Task: estimate the r²SCAN result for the (110) surface of Y5Ag [P4/mmm] (10.0 Å film).
Answer: DOS within ~0.2 eV of EF 1.697 states/eV per atom

Task: estimate the PBEsol result for Mn substituting for Fe in Fe2TiO5 [C2/c] (1 in 8).
Answer: substitution energy -1.11 eV

Task: estimate the HSE06 result for F_O (2-fold site) in WInO4 (tungsten indium oxide) [P21/c, no. 14] (1 of 16 replaced) (remark: doubtful: it includes the strain energy of another functional's geometry).
Answer: substitution energy 0.56 eV

Q: What does PET-OMat-S (machine-learned potential) give for the (11-20) surface plane of Co-Ni-Cu-Al compound CoNiCuAl2 [P3m1, no. 156] (7.8 Å thin film)?
A: The surface formation energy is 1.53 J m⁻².

Task: estimate the HSE06 result for W_Mo in A15 Mo3Ge [Pm-3n, no. 223] (4.17% W doping).
Answer: DOS within ~0.4 eV of EF 0.398 states/eV per atom

Q: What does r²SCAN give for Ga_Zn in Mg-Ni-Zn compound Mg4NiZn [Fmmm, no. 69] (1 of 4 replaced)?
A: The a is 9.041 Å, the b is 9.062 Å, the c-axis lattice parameter is 10.82 Å, the average distance from the impurity site to the 10 nearest atoms is 2.787 Å and the ΔV_atom/V_atom is 0.289 %.

Q: What does r2SCAN-L give for CsRbK4O2Cl2 [P4/m, no. 83]?
A: The calculated band gap Eg is 0.77 eV.

Q: What does PBEsol give for a neutral Te-on-S antisite in Pb2SnS2Te [P-3m1] (24-atom cell, from the pure elements)?
A: The E_f is 0.53 eV.